Computed values

the gas-phase dissociative ionization e⁻ + W(CO)3(N2) → W(CO)2(N2)⁺ + CO + 2 e⁻ by ωB97M-V//ωB97X-D3(BJ) (remark: not checked against measurements; far from the other functionals) → thermodynamic threshold energy at 0 K 9.56 eV